Mg5Pt2Sn (R-3m) / r²SCAN / ΔE_f -0.49 eV/atom
K2BeP2 (Cmc21) / HSE06 / calculated smallest direct band-gap energy E_g,dir 2.16 eV